Simulation summary

crystal	space group	theory	result
La3AuZn	Cmcm	r²SCAN	states at the Fermi level per eV per atom of its element (La 5d) 0.91; states at the Fermi level per eV per atom of its element (La 4f) 0.10; states at the Fermi level per eV per atom of its element (Au 5d) 0.11; states at the Fermi level per eV per atom of its element (Zn 3d) 0.010
Ca$_{2}$Ru$_{2}$BP$_{2}$	C2/m	r²SCAN	states at the Fermi level per eV per atom of its element (Ca 3d) 0.19; states at the Fermi level per eV per atom of its element (Ru 4d) 0.41; states at the Fermi level per eV per atom of its element (B 2p) 0.15; states at the Fermi level per eV per atom of its element (P 3p) 0.22